Calculated properties

Formula & Space group & Case & Functional & Remark & Result \\
\hline
amorphous In-Ga-Zn-O (In:Ga:Zn = 5:1:6) & - & O atom (bonded to 2 In and 2 Zn at 1.99 to 2.29 Å), quenched structure 1, no defects & DFT-r2SCAN & such values missed their lab check; a learned potential made the glass & C_Q(¹⁷O) -2.67 MHz; asymmetry parameter η of the electric field gradient tensor 0.46 \\
SiCO glass without hydrogen (carbon content 9 at.%, represented by Si42C10O64) & - & reaction Si-C + HF → Si-F + H-C of one molecule with one Si-C bond, at one 1.98 Å bond picked for a low product, with the attacked Si bonded to 3 O and 1 C, and the leaving C to 4 Si at angles of 108°, 108° and 120° to the bond & transition-state theory on r2SCAN+rVV10 & not checked against measurements; the glass is a bond-switching model; no tunnelling or back reaction & log10 of the attempt frequency in s⁻¹ at 900 °C, including the zero-point energy factor 12.4 \\
first transition state in the aqueous cleavage of the Ge-F bond of [GeF4-F]⁻ by water & - & 3 further explicit waters, in pure water, associative path; at this point: Ge-O forms & ωB97M-V/SMD//B3LYP-D4 & - & Wiberg bond index (WBI) for the Ge-F bond to the departing group 0.61; IAO atomic charge at the Ge centre 1.96 e; intrinsic atomic orbital (IAO) charge of the departing fluorine -0.58 e \\
Sn-substituted Pca2₁ Hf0.5Zr0.5O2, 6.25% of cation sites & - & (001)-oriented film, ε = -2% (biaxial), one Hf15Zr15Sn2O64 special quasirandom structure, monodomain, x1 along the long cell axis, x3 along P referenced to fluorite & DFT-r2SCAN & not checked against measurements & elastic constant C11 434 GPa; elastic constant C22 408 GPa; elastic constant C33 419 GPa; elastic constant C23 148 GPa; elastic constant C13 127 GPa; elastic constant C12 188 GPa \\
amorphous Al2O3 film surface carrying 7.2 fluorine atoms per nm² & - & reaction Al* + 3 F* + HI(g) → Al vacancy + AlF2I(g) + HF(g) at a top Al atom (originally bonded to 2 O and 2 F), lateral cell area of 1.11 nm² & r2SCAN+rVV10 & this method missed its lab check on which materials etch; one patch of a glass that a learned potential made; the surface is metastable, as it has a lower form & ΔE_overall per atom removed 3.64 eV \\
brookite TiO2 with 3 Si for Ti in 8 formula units & - & one quasi-random cell, stress-free & DFT-PBEsol & the same calculation in r2SCAN+rVV10 missed its lab check; these methods wrongly put other TiO2 phases below rutile; the brookite cell's phonons weren't tested & total energy referenced to the rutile polymorph -12.6 meV per formula unit \\
Si & - & Ag at a substitutional site (Ag_{Si}), charge -1, spin 1, about C3v symmetry, nucleus: Si with 4 Si at 2.36 Å, 5.94 Å from the atom with the most spin, mean of 6 alike & r2SCAN on HSE06 geometries & the ground state is unsure; the isotropic part lacks core polarization & isotropic ²⁹Si hyperfine parameter A_iso -15.0 MHz; ²⁹Si anisotropic hyperfine parameter b (with A∥ = a + 2b) -2.20 MHz \\
gas-phase oxidative addition of HCl to MoI4 to form MoHClI4 & - & - & ωB97M-V//ωB97X-D3(BJ) & this method missed its lab check on transition metals' reaction enthalpies & molar reaction enthalpy Δ_rH at T = 298 K 123.5 kJ mol⁻¹; Δ_rG(100 °C, 1 bar) 173.5 kJ mol⁻¹; Δ_rG(200 °C, 1 bar) 186.7 kJ mol⁻¹; Δ_rG(300 °C, 1 bar) 199.7 kJ mol⁻¹; Δ_rG(400 °C, 1 bar) 212.5 kJ mol⁻¹ \\
Σ9 (552)/(-1-12)[1-10] asymmetric tilt grain boundary in CsCl-type NiAl & - & - & RPBE & not checked against measurements; the cut leaves faces that lie above the crystal's plain ones; may depend on the cell's size & work of separation per unit area 2.67 J/m2 \\
single interstitial Ru atom in a-Zn2SiO4 & - & charge state +3, averaged over the lowest-energy site in each cell & DFT-r2SCAN & this method missed its lab check; a learned potential made the glass & nearest-neighbour distance from Ru 1.94 Å \\
gaseous [(ZnBr2)2]⁺ & - & doublet, cation of: zinc dibromide dimer & ωB97X-D3(BJ) & - & maximum Hirshfeld atomic spin population for Br 0.57 \\
a free-standing (001) film of 6 cation layers cut from tetragonal (P42/nmc) Hf0.5Zr0.5O2 & - & indexed on a 3.6 × 3.6 × 5.2 Å cell, Hf and Zr in alternate planes, with 2 × (O added as a peroxide) on each face per 26 Å² cell & r2SCAN+rVV10 & not checked against measurements & average cation Bader charge in cation layer 1 from the surface (averaged over both surfaces) 2.60 e; average cation Bader charge in cation layer 2 from the surface (averaged over both surfaces) 2.67 e; average cation Bader charge in cation layer 3 from the surface (averaged over both surfaces) 2.67 e \\
B-doped wurtzite Al0.67Sc0.33N with B on 16.7% of cation sites & - & (0001) film, in-plane biaxial strain -2%, a single quasi-random Al24Sc16B8N48 configuration & HSE06 on r2SCAN+rVV10 geometries & this method missed its lab check & computed bandgap (counting any defect levels) 3.38 eV \\
wurtzite AlN with Yb on 8.33% of the cation sites & - & stress-free, one quasi-random Al44Yb4N48 cell, lowest unconstrained path found for polarization reversal in 48 formula units & r2SCAN+rVV10 & 4f levels left out & V‡ per cation site 22.07 Å^3; axial ratio c/a at the transition state 1.604; computed bandgap (at the transition state) 3.93 eV \\
quartz (SiO2) & P3221 & P-on-O substitution (P_{O}), charge 0, spin 1/2, about C1 symmetry, nucleus: O with 2 Si at 1.61 Å, 3.13 Å from the atom with the most spin & DD-PBE0 on HSE06 geometries & - & ¹⁷O isotropic hyperfine coupling constant -4.80 MHz; A_dip(¹⁷O) (A∥ = A_iso + 2A_dip) -3.32 MHz; C_Q(¹⁷O) -5.25 MHz; net unpaired spin inside the atomic Voronoi polyhedron 0.021 electrons \\
(100) surface of Si0.5Ge0.5 in the 2×1 reconstruction with one H at each end of every dimer & - & etch step (*GeH)(*Si)2SiF + HF(g) + H2O(g) → (*GeH)(*Si)SiF2 + *SiH + H2O(g) (HF breaking the Si-Si back bond, with H2O as the proton's relay), Si site with initial bond lengths Si–F 1.62 Å, Si–Si 2.35 and 2.36 Å, Si–Ge 2.46 Å, cleavage of the 2.36 Å bond, 1.22 nm² surface cell & r2SCAN+rVV10 & its k-points omit Γ, so the gap may be too wide; one random arrangement of the alloy & E_HOMO − E_vac of the slab before reaction -5.23 eV; energy of the lowest unoccupied state of the initial slab, referenced to vacuum -3.62 eV; highest occupied energy level of the slab relative to vacuum after the reaction step and removal of any gaseous product -5.37 eV \\
elementary step I2_ads → 2 I_ads at the Al-terminated Al3Ti(110) surface & - & - & RPBE//rev-vdW-DF2 & no saddle, as the path falls straight to the products; a reactant or product has no intact minimum & maximum energy along the proposed reaction path, relative to the gas-phase reactant -1.91 eV \\
fault with a displacement of approximately [0.7 -0.7 0.5] that started as the 1/2[1 -1 1] antiphase boundary on the (1 1 0) plane of CsCl-type RhAl & - & - & DFT-r2SCAN & it slid to another displacement vector as it relaxed & maximum interstitial hole radius, hole centre to nearest atom centre 1.94 Å \\
bixbyite In2O3 & Ia-3 & Hf-O pair (Hf_{In}–O_{i}), charge +1, on the In site with 6 O at 2.13 to 2.23 Å, atom: Hf with 7 O at 2.08 to 2.19 Å, part of the defect & DFT-r2SCAN & - & ground-state Bader charge of Hf 2.62 e \\
bcc Mo(110) / D022 Al3Ta(112) junction & - & stack given from the bottom up, 12/3 in-plane cell matching, maximum strain 1%, parallel close-packed rows & PBEsol + Landauer transport & the same calculation in r2SCAN missed its lab check on sharp joins of pure metals; an idealized interface; sensitive to the cell, as the crystal has few channels & Sharvin-corrected specific resistance 6.63 fΩ m²; mean electron reflectivity seen from the lower Mo 92.2 %; average electron reflection probability on incidence from the upper Al3Ta 33.3 %; area-normalized Landauer conductance 0.09475 ×10¹⁵ S/m² \\
LiPd intermetallic & P-6m2 & structure optimized with r2SCAN & LAK + Boltzmann transport with a constant mean free path & the same calculation in r2SCAN missed its lab check; so anisotropic that a polycrystal's value can lie far from the mean & apparent carrier concentration from the magnitude of the mean Hall coefficient at 295 K 3.10 ×10²² cm⁻³; Hall mobility μ_H at 295 K per nanometer of mean free path 1.65 cm2/V·s \\
perovskite compound KTaO3 & - & (001) layer biaxially strained by -2%, P4mm space group & r2SCAN+rVV10 & not checked against measurements & fractional contribution of oxygen to the valence band edge 1; normalized projection of the CBM onto Ta atoms 0.94 \\
amorphous In-Ga-Zn-O (In:Ga:Zn = 1:1:4) & - & O atom (bonded to 3 Zn; 3.20 Å from the defect) at an O vacancy holding one H (charge +1; as H on metal; the missing O was bonded to 1 In and 3 Zn; nearest metals Zn at 1.7 Å, Zn at 1.9 Å, In at 2.2 Å, Zn at 2.5 Å and Ga at 3.6 Å) & LAK on r2SCAN geometries & such values missed their lab check; a learned potential made the glass & C_Q(¹⁷O) 4.08 MHz \\
gaseous IrH(chd)⁺ & - & doublet, cation of: (1,3-cyclohexadiene)hydridoiridium & ωB97X-D3(BJ) & - & centre-to-ligand Ir–H distance 1.601 Å; distance from the Ir centre to the nearest ligand C atom 2.087 Å; max. central atom-ligand distance d(Ir-C) 2.150 Å; H-Ir-chd angle 110 degrees \\